Formula; Space group; Case; Functional; Remark; Result
ordered PtSe1.6Te0.4; P-3m1, no. 164; neutral Pt self-interstitial (Pt_{i}), calculated in a cell of 45 atoms; LDA; -; density of states within about 0.4 eV of the Fermi level 0.346 states/eV per atom
U3Pt3Sn4; I-43d; -; HSE06; not the ground state; "density of states within about 0.4 eV of the Fermi level 0.702 states/eV per atom; spin polarisation near the Fermi level -3.54 %; largest spin moment on one atom 2.127 μB"
IrCu2Al3; P4/mmm, no. 123; neutral Al-on-Cu antisite (AlCu), calculated in a cell of 24 atoms; HSE06; -; density of states within about 0.4 eV of the Fermi level 0.255 states/eV per atom
Ti3N; R-3c, no. 167; neutral Ti self-interstitial (Ti_{i}), calculated in a cell of 32 atoms; r2SCAN; -; density of states within about 0.4 eV of the Fermi level 0.731 states/eV per atom
ScZrIrAg; F-43m, no. 216; -; PBEsol; -; density of states within about 0.4 eV of the Fermi level 0.753 states/eV per atom
Hf3GaC; Cmcm, no. 63; neutral Hf self-interstitial (Hf_{i}), calculated in a cell of 30 atoms; HSE12s; -; density of states within about 0.4 eV of the Fermi level 0.410 states/eV per atom
HfZrMnSi2; C2/m, no. 12; -; PBEsol; -; "density of states within about 0.4 eV of the Fermi level 0.737 states/eV per atom; shear modulus (Hill average) 96.51 GPa; Young's modulus (Hill average) 243.7 GPa; Poisson's ratio (Hill average) 0.263; longitudinal speed of sound in a polycrystal 6.100 km/s; transverse speed of sound in a polycrystal 3.462 km/s"
Ag5In3; P3m1, no. 156; -; r2SCAN+rVV10; -; density of states within about 0.4 eV of the Fermi level 0.313 states/eV per atom